Hf2VIn [P4/mmm], +1% biaxial strain in the (001) plane
functional: N12
volume: 19.3 A^3/atom